Within TASK, BaGa3LaO7 in Cmm2 is found to have a computed Eg^dir − Eg (TASK) of 0.02 eV. Al2N3Y in Cmc2_1 was studied in TASK, where its computed Eg^dir − Eg (TASK) equals 0.21 eV.